First-principles data

## α-quartz SiO2(0001) with 9.7 geminal silanols per nm², Si atom (bonded to 2 F, and to O of the surface) of intact adsorbed SiF2, coverage 0.70 per nm²
r²SCAN+rVV10 results
d_min(Si–F): 1.64 angstrom
d_max(Si–F): 1.66 angstrom
silicon–oxygen bond distance to the surface: 2.04 angstrom
height above the topmost non-hydrogen atom of the adsorbate-free surface: 1.9 angstrom

## reaction Hdmap* → dmap* + H* on Al/Cu-terminated θ-CuAl2(101), Hdmap: 1-dimethylamino-2-propanol, dmap: 1-dimethylamino-2-propoxide
rev-vdW-DF2 results
remark: this method missed its lab check
activation barrier relative to the adsorbed reactant: 0.34 eV
TS energy vs. gas-phase reactant: -1.09 eV

## otherwise clean (110)-oriented InAs surface, reaction C2H5* + H* → C2H6(g) (recombinative desorption) at two top atoms that face each other across a trough (In-C2H5 and As-H), 1.57 nm² cell
rev-vdW-DF2//r²SCAN+rVV10 results
remark: r2SCAN+rVV10 missed its lab check on barriers
activation energy Ea: 0.81 eV
reverse activation energy from the adsorbed products: 1.87 eV

## gaseous CoCp(CO)(NMe3)⁺, doublet, cation of: carbonyl(cyclopentadienyl)(trimethylamine)cobalt
ωB97X-D3(BJ) results
E_ZPE: 5.965 eV